Calculated properties

[r²SCAN with independent particles and HSE06's gap, where absorption reaches 1 per μm] NaAgCdSe2 [P3m1], gap: HSE06, wavelength: 589, thickness: 500: photon energy at which absorption reaches 1 per μm = 0.77 eV
[r²SCAN+rVV10 with independent particles and r²SCAN+rVV10's gap, where absorption reaches 1 per μm] BiCa2Cl [R-3m], gap: own, wavelength: 2000, thickness: 500: photon energy at which absorption reaches 1 per μm = 1.04 eV